Simulation summary

When the reaction Si2H6(g) → Si2H5* + H* (dissociative adsorption) at the two atoms of one dimer (bare Si and bare Si) on otherwise Cl-covered Si(001)-2×1 (2.36 nm² cell) is calculated with transition-state theory on r²SCAN+rVV10 (remark: this method missed its lab check on barriers), the log10 of the rate of crossing the barrier in s⁻¹ (from the gas at 1 Torr, per free site, 400 °C) is 4.2, the log10 of the rate of crossing the barrier in s⁻¹ (from the gas at 1 Torr, per free site, 600 °C) is 3.6, the log10 of the rate of crossing the barrier in s⁻¹ (from the gas at 1 Torr, per free site, 800 °C) is 3.3, the log10 of the rate of crossing the barrier in s⁻¹ (from the gas at 1 Torr, per free site, 1000 °C) is 3.1, the log10 of the rate constant of crossing the barrier in s⁻¹ (from the adsorbed state, 400 °C) is 10.6 and the log10 of the rate constant of crossing the barrier in s⁻¹ (from the adsorbed state, 600 °C) is 11.0.
When the etch step (*Ge)(*Si)GeCl2 + HCl(g) → (*Si)GeCl3 + *GeH (HCl breaking the Ge-Ge back bond; once the site has reacted with 1 HCl) on (100)-oriented Si<sub>0.5</sub>Ge<sub>0.5</sub> with a 2×1 surface whose dimer atoms each carry one Cl (at the Ge that starts bonded to Cl at 2.17, Cl at 2.18, Si at 2.41 and Ge at 2.45 Å, whose 2.45 Å bond breaks, 1.22 nm² cell) is calculated with transition-state theory on HSE06-D3(BJ)//r²SCAN+rVV10 with a ωB97M-V cluster correction (remark: r2SCAN+rVV10 missed its lab check on barriers; includes the strain of a crowded layer; one random arrangement of the alloy), the log10 of the rate of crossing the barrier in s⁻¹ (from the gas at 1 Torr, per free site, 25 °C) is -31.2, the log10 of the rate of crossing the barrier in s⁻¹ (from the gas at 1 Torr, per free site, 250 °C) is -16.7, the log10 of the rate of crossing the barrier in s⁻¹ (from the gas at 1 Torr, per free site, 600 °C) is -8.9, the log10 of the rate constant of crossing the barrier in s⁻¹ (from the adsorbed state, 25 °C) is -25.1 and the log10 of the rate constant of crossing the barrier in s⁻¹ (from the adsorbed state, 250 °C) is -9.6.
We ran transition-state theory on HSE06-D3(BJ)//r²SCAN+rVV10 with a ωB97M-V cluster correction on the etch step (*O)2Si(CH3)2 + HF(g) → (*O)SiF(CH3)2 + *OH (HF breaking the Si-O back bond) on amorphous SiO2 with 4.1 Si-CH3 per nm² (at the Si that starts bonded to O at 1.64, O at 1.65, C at 1.84 and C at 1.85 Å, whose 1.65 Å bond breaks, 1.45 nm² cell) (remark: r2SCAN+rVV10 missed its lab check on barriers; may include the release of crowding strain; one patch of a glass that a learned potential made; one site of one small amorphous model) and found that its log10 of the rate of crossing the barrier in s⁻¹ (from the gas at 1 Torr, per free site, 25 °C) is -15.0, its log10 of the rate of crossing the barrier in s⁻¹ (from the gas at 1 Torr, per free site, 250 °C) is -7.5, its log10 of the rate of crossing the barrier in s⁻¹ (from the gas at 1 Torr, per free site, 600 °C) is -3.5, its log10 of the rate constant of crossing the barrier in s⁻¹ (from the adsorbed state, 25 °C) is -11.6, its log10 of the rate constant of crossing the barrier in s⁻¹ (from the adsorbed state, 250 °C) is -1.7 and its log10 of the rate constant of crossing the barrier in s⁻¹ (from the adsorbed state, 600 °C) is 3.6.
We ran transition-state theory on ωB97M-V//r²SCAN+rVV10 on the reaction Ge-H* + AlMe3 → Ge-AlMe2* + CH4 (ligand exchange on a hydrogen-ended surface) on H-terminated Ge(100)-(2×1) with one H per dimer atom (1.28 nm² surface cell) (remark: not checked against measurements) and found that its log10 of the rate of crossing the barrier in s⁻¹ (from the gas at 1 Torr, per free site, 100 °C) is -7.2, its log10 of the rate of crossing the barrier in s⁻¹ (from the gas at 1 Torr, per free site, 200 °C) is -5.5, its log10 of the rate of crossing the barrier in s⁻¹ (from the gas at 1 Torr, per free site, 300 °C) is -4.5, its log10 of the rate of crossing the barrier in s⁻¹ (from the gas at 1 Torr, per free site, 400 °C) is -3.7, its log10 of the rate constant of crossing the barrier in s⁻¹ (from the adsorbed state, 100 °C) is -2.2 and its log10 of the rate constant of crossing the barrier in s⁻¹ (from the adsorbed state, 200 °C) is 1.0.